Simulation summary

- wurtzite aluminium nitride, defect pair of an oxygen-on-nitrogen substitution and a hafnium-on-aluminum substitution (O_N–Hf_Al), charge +1, spin 1/2, about C1 symmetry, nucleus: Al with 4 N at 1.88 to 1.90 Å, 5.28 Å from the atom with the most spin: PBEsol on HSE06 geometries quadrupole coupling constant C_Q(²⁷Al) -1.80 MHz, atomic spin population (Voronoi partitioning) 0.011 electrons
- alpha-Al2O3 (R-3c), Ca on Al's site next to Cl on O's site, charge +1, spin 1/2, about C1 symmetry, nucleus: Al with 6 O at 1.80 to 2.04 Å, 2.01 Å from the atom with the most spin: PBEsol on HSE06 geometries quadrupole coupling constant C_Q(²⁷Al) 5.40 MHz, atomic spin population (Voronoi partitioning) -0.005 electrons